{"compound": "rock-salt MgO", "system": "Ga_Mg defect, charge 0, spin 1/2, about Oh symmetry, nucleus: Mg with 6 O at 2.10 to 2.11 Å, 2.99 Å from the atom with the most spin, mean of 12 alike", "method": "HSE06 hybrid DFT", "remark": "this charge is never the stable one; the isotropic part lacks core polarization", "²⁵Mg Fermi contact term a_iso [MHz]": -0.86, "²⁵Mg axial hyperfine parameter b (A∥ = a + 2b) [MHz]": -0.09}